1. orthorhombic NdNiSn (1 0 1) surface (space group No. 62), spin-unpolarized: r²SCAN surface energy 0.9 J/m2
2. tetragonal YIn2Sn (1 1 1) surface (space group No. 123): r²SCAN+rVV10 surface energy 0.7 J/m2
3. orthorhombic Fe2AlB2 (1 1 1) surface (space group No. 65): r²SCAN surface energy 2.3 J/m2
4. hexagonal ThFe4B (0001) surface (space group No. 191): r²SCAN surface energy 2.2 J/m2
5. tetragonal Zr3Ir (1 1 0) surface (space group No. 121): r²SCAN surface energy 1.7 J/m2
6. monoclinic Ni4AlGe3 (5 1 0) surface (space group No. 8), spin-unpolarized: r²SCAN surface energy 1.5 J/m2
7. cubic Pb3SnTe4 (1 1 0) surface (space group No. 221): r²SCAN+rVV10 surface energy 0.4 J/m2
8. orthorhombic Sm2Pt3Ge5 (0 2 1) surface (space group No. 72): r²SCAN surface energy 1.0 J/m2
9. F (space group Cmce), (110) surface: r²SCAN+rVV10 surface energy 0.1 J/m2
10. tetragonal NbSiO4 (3 1 0) surface (space group No. 141): r²SCAN surface energy 1.0 J/m2
11. rock salt yttrium(III) nitride (1 0 0) surface: r²SCAN surface energy 1.1 J/m2
12. tetragonal LiY2AlO (1 0 0) surface (space group No. 123): r²SCAN surface energy 1.2 J/m2
13. orthorhombic Ba4S3Cl (2 0 1) surface (space group No. 65): r²SCAN surface energy 0.4 J/m2
14. Mn5Co3 (space group Cmmm), (110) surface: r²SCAN surface energy 2.5 J/m2
15. tetragonal Ta3Pd7Au2 (0 0 1) surface (space group No. 139): r²SCAN surface energy 1.9 J/m2
16. orthorhombic Sc2Ni3Ge5 (1 3 2) surface (space group No. 36), spin-unpolarized: r²SCAN surface energy 1.1 J/m2
17. monoclinic Th3B2C3 (1 1 -1) surface (space group No. 10): PBEsol surface energy 1.2 J/m2
18. hexagonal Ti3GaC2 (10-11) surface (space group No. 194): r²SCAN surface energy 2.3 J/m2
19. orthorhombic Na2CaI4 (1 3 0) surface (space group No. 65): r²SCAN+rVV10 surface energy 0.3 J/m2
20. TlSe-type InGaTe2 (3 2 1) surface (space group No. 140): r²SCAN surface energy 0.2 J/m2
21. tetragonal Ag2GaAlS4 (1 0 2) surface (space group No. 82): r²SCAN surface energy 0.6 J/m2
22. trigonal Cd3Te2Se (01-13) surface (space group No. 156): r²SCAN+rVV10 surface energy 0.4 J/m2
23. Bi3SbS6 (space group P21/m), (100) surface: r²SCAN+rVV10 surface energy 0.3 J/m2
24. rhombohedral MgCdTi2O6 (0001) surface (space group No. 146): r²SCAN surface energy 1.0 J/m2